Co3NiSi4 (R3), -1.5% uniaxial strain along [1-100]; GFN1-xTB (tight binding); strain energy E_s: 1.292 meV per atom; axial stress under uniaxial loading (tensile positive): -2.341 GPa
ordered W₀.₅Mo₀.₅Se₂, two-dimensional crystal; DFT-PBEsol; reciprocal of the direction-averaged inverse hole effective mass: 0.534 m0